At the SevenNet-0 (machine-learned potential) level, wurtzite indium(III) antimonide (space group P6₃mc, hexagonal) (+4.5% [0001]/[11̄00] shear strain) shows a wavenumber of the lowest-lying optical phonon at the Brillouin zone centre (negative if imaginary) of 35.91 cm-1.

At the PBEsol level, trigonal KCdSbCl₆ (space group P312, trigonal) ((0001) plane strained biaxially by -3%, remaining dimensions unchanged) shows a wavenumber of the lowest-lying optical phonon at the Brillouin zone centre (negative if imaginary) of 22.69 cm-1, a mean clamped-ion dielectric constant of 3.402, a directionally averaged long-wavelength refractive index of 1.845 and an extraordinary minus ordinary refractive index of -0.166.

At the PET-OMat-S (machine-learned potential) level, tetragonal CsNaHgSe₂ (space group I4̄m2, tetragonal) shows a wavenumber of the lowest-lying optical phonon at the Brillouin zone centre (negative if imaginary) of 34.88 cm-1.

According to r²SCAN, β-elemental tin (space group I4₁/amd, tetragonal) (+1.6% equibiaxial strain in (100)) has a wavenumber of the lowest-lying optical phonon at the Brillouin zone centre (negative if imaginary) of 47.44 cm-1.

At the PET-OMAD-S (machine-learned potential) level, tetragonal AgAl₃As₂Se₂ (space group P4̄m2, tetragonal) shows a wavenumber of the lowest-lying optical phonon at the Brillouin zone centre (negative if imaginary) of 45.59 cm-1, a lattice thermal conductivity (κ_xx + κ_yy + κ_zz)/3 at 300 K of 3.310 W m-1 K-1, a κ_L (⊥ c, 300 K) of 4.346 W m-1 K-1, a lattice thermal conductivity in the c direction at 300 K of 1.238 W m-1 K-1 and an average lattice thermal conductivity of the isotopically pure crystal at 300 K of 3.335 W m-1 K-1.

At the PBEsol level, orthorhombic KLiTe (space group Pnma, orthorhombic) shows a wavenumber of the lowest-lying optical phonon at the Brillouin zone centre (negative if imaginary) of 52.41 cm-1, a mean clamped-ion dielectric constant of 4.828 and a directionally averaged long-wavelength refractive index of 2.197.

According to r²SCAN, trigonal GeSi₂C₃ (space group P3m1, trigonal) has a wavenumber of the lowest-lying optical phonon at the Brillouin zone centre (negative if imaginary) of 118.5 cm-1, a mean clamped-ion dielectric constant of 6.899, a directionally averaged long-wavelength refractive index of 2.627 and an extraordinary minus ordinary refractive index of 0.048.

At the HSE06 level, rhombohedral RbK₄AuSb₂ (space group R3̄m, rhombohedral) shows a wavenumber of the lowest-lying optical phonon at the Brillouin zone centre (negative if imaginary) of 37.06 cm-1.

At the HSE06 level, monoclinic CaSb₂S₃O (space group Cm, monoclinic) shows a wavenumber of the lowest-lying optical phonon at the Brillouin zone centre (negative if imaginary) of -104.5 cm-1.

At the PET-OMat-S (machine-learned potential) level, HfRh2Zn (space group I4/mmm) (on the lattice of TaRh2Zn) shows a wavenumber of the lowest-lying optical phonon at the Brillouin zone centre (negative if imaginary) of 138.9 cm-1.

At the PET-OMAD-S (machine-learned potential) level, Al5PAs4 (space group I-4m2) shows a wavenumber of the lowest-lying optical phonon at the Brillouin zone centre (negative if imaginary) of 69.89 cm-1, a lattice thermal conductivity (κ_xx + κ_yy + κ_zz)/3 at 300 K of 39.41 W m-1 K-1, a κ_L (⊥ c, 300 K) of 45.14 W m-1 K-1 and an average lattice thermal conductivity of the isotopically pure crystal at 300 K of 39.41 W m-1 K-1.

According to PBEsol, orthorhombic WNbRuNi (space group Pmmm, orthorhombic) has a wavenumber of the lowest-lying optical phonon at the Brillouin zone centre (negative if imaginary) of 110.3 cm-1, a λ_ep of 0.511 and an electron mean free path at 300 K of 6.090 nm.

According to r²SCAN, kesterite copper zinc tin sulfide (+2.4% equibiaxial strain in (001)) has a wavenumber of the lowest-lying optical phonon at the Brillouin zone centre (negative if imaginary) of 75.32 cm-1, a lattice thermal conductivity (κ_xx + κ_yy + κ_zz)/3 at 300 K of 7.107 W m-1 K-1, a κ_L (⊥ c, 300 K) of 7.113 W m-1 K-1, a lattice thermal conductivity in the c direction at 300 K of 7.095 W m-1 K-1 and an average lattice thermal conductivity of the isotopically pure crystal at 300 K of 7.157 W m-1 K-1. Measurements on unstrained Cu2ZnSnS4 (I-4) find a thermal conductivity of 4.72 W/(m K) (300 K).

According to r²SCAN, tetragonal MgSc₂Pd₃ (space group P4/mmm, tetragonal) has a wavenumber of the lowest-lying optical phonon at the Brillouin zone centre (negative if imaginary) of 81.86 cm-1.

At the PBEsol level, tetragonal ordered PdNiGe₀.₅Si₀.₅ (space group P4mm, tetragonal) shows a wavenumber of the lowest-lying optical phonon at the Brillouin zone centre (negative if imaginary) of 115.4 cm-1.

According to PBEsol, tetragonal Zr₂NbAg (space group P4/mmm, tetragonal) has a wavenumber of the lowest-lying optical phonon at the Brillouin zone centre (negative if imaginary) of 118.1 cm-1, a phonon resistivity ρ_ph perpendicular to c at T = 300 K of 39.75 uOhm cm, a c-axis ρ_e-ph at 300 K of 38.39 uOhm cm, a λ_ep of 0.828 and an electron mean free path at 300 K of 2.812 nm.